Simulation summary

* non-crystalline In–Ga–Zn oxide with [In]:[Ga]:[Zn] = 3:2:1, O atom (bonded to 1 In and 2 Ga; to 3 In and 1 Ga without the defect; 3.45 Å from the defect) at an O vacancy holding two H (charge 0; as two H on metals; the missing O was bonded to 2 In and 2 Ga; nearest metals Ga at 1.6 Å, Ga at 1.9 Å, In at 2.9 Å, In at 3.4 Å and In at 3.5 Å): r2SCAN meta-GGA (remark: such values missed their lab check; a learned potential made the glass; includes a lasting rearrangement of the glass) quadrupole coupling C_Q of ¹⁷O 4.15 MHz, field-gradient asymmetry η 0.74